Simulation summary

Within DFT-r2SCAN, S on Co sites at the coincidence-matched bcc Ta(110)/B20 CoSi(001) interface (one solute atom per 1.15 nm², matched at 6:15 surface cells, rotated by 1°, Ta strained by 2.7% and -3.2%) (remark: not checked against measurements; an idealized interface, with no sites tried inside the Ta; r2SCAN probably overstates its magnetism; a lower, rearranged form isn't counted; the host has moments that may be an artifact; the interface was relaxed in a higher electronic state; a lower, rearranged form on a fracture surface isn't counted; the conductor would break within itself first) is found to have a surface segregation energy of the solute from a substitutional site in bulk CoSi to the Ta fracture surface, negative when segregation is favorable of -7.85 eV.

Within DFT-HSE06, an arsenic dangling bond with two Ga neighbours and one Al neighbour plus an added F atom, near an Al2O3/GaAs(001) (As-terminated) interface (1.0 Å into the GaAs from interface 2, the lower As-terminated (001) face of GaAs against Al2O3) (remark: one site in one model; the site was built around H, so may be tight; a lower structure may be missing; the passivant doesn't stay bonded at the defect; includes a wider rearrangement of the stack; the defect moves or rebonds away from this site; not checked against measurements) is found to have a binding energy (positive if bound) relative to interstitial F 8.9 Å into the GaAs, Fermi level at mid-gap of GaAs of 1.30 eV.

Within DFT-HSE06, a N dopant on an O site next to a Zr dopant on a Si site in quartz (SiO2) in P3_221, no. 154 (in its lowest form at each charge) (remark: depends on the cell's size; not checked against measurements) is found to have a dE_f/dε_∥ ((001) biaxial strain, tension positive, charge state +1, E_F = E_VBM) of -95 meV/%, a strain derivative of the defect formation energy for uniaxial stress along [100] (tensile strain positive), charge state +1, E_F at the VBM, minimum over defect orientations of -113 meV/% and a formation energy change per unit tensile strain under [100] uniaxial stress, highest value over orientations, q = +1, E_F at the valence band maximum of 48 meV/%.

The etch step (*Si)(*SiH)Si(OH)2 + OH(g) → Si-O-Si, with the radical bridging the two atoms whose bond has parted (OH• breaking the Si-Si chain bond; once the site has reacted with 1 H2O) on Si(110), with one H on each top Si atom (1.25 nm² cell) was studied in rev-vdW-DF2//r²SCAN+rVV10 (remark: not checked against measurements), where its product energy with respect to the separated reactants equals -2.61 eV.